Computed values

HSE06 run on Ag3AsS4 (space group I-42m), (100)-oriented surface, 11.3 Å film finished: electron affinity χ = 4.56 eV
MACE-MPA-0 (machine-learned potential) run on CuAlGe (space group F-43m), neutral Cu_{Ge}, 24-atom cell, from the pure elements finished: defect formation enthalpy ΔH_f = 0.03 eV